* Sc7Ir2Se2 (space group Imm2): r2SCAN meta-GGA wavelength (dip in reflectance) 440 nm, reflectance (dip in reflectance) 34 %
* TaVFe$_{2}$ (space group P4/mmm, #123): r2SCAN meta-GGA wavelength (dip in reflectance) 510 nm, reflectance (dip in reflectance) 50 %
* HfRh$_{5}$Ge (space group P4/mmm, #123): r2SCAN meta-GGA wavelength (dip in reflectance) 570 nm, reflectance (dip in reflectance) 49 %
* LaRh$_{2}$GeSi (space group I4mm, #107): r2SCAN meta-GGA wavelength (dip in reflectance) 530 nm, reflectance (dip in reflectance) 41 %
* Cm2SiI2 (space group P-3m1): r2SCAN+rVV10 wavelength (dip in reflectance) 460 nm, reflectance (dip in reflectance) 20 %
* TaZnGa2 (space group P4/mmm): r2SCAN meta-GGA wavelength (dip in reflectance) 460 nm, reflectance (dip in reflectance) 42 %
* YRu$_{2}$Al$_{2}$B (space group P4/mmm, #123): r2SCAN meta-GGA wavelength (dip in reflectance) 480 nm, reflectance (dip in reflectance) 32 %
* Pd$_{5}$ZnSi (space group P4/mmm, #123): r2SCAN meta-GGA wavelength (dip in reflectance) 520 nm, reflectance (dip in reflectance) 55 %